Within optB86b-vdW, monoclinic niobium(IV) telluride (space group C2/m) is found to have a net magnetic moment of 0.00 μB/atom.
Within r²SCAN, BiIn₇Au₄ (space group P4̄3m) is found to have a net magnetic moment of 0.00 μB/atom.
NiTiB₂O₆ (space group R3̄) was studied in r²SCAN+U, where its net magnetic moment equals 0.00 μB/atom.
Cd₄SiS₄Cl₄ (space group F4̄3m) was studied in r²SCAN+rVV10, where its net magnetic moment equals 0.00 μB/atom.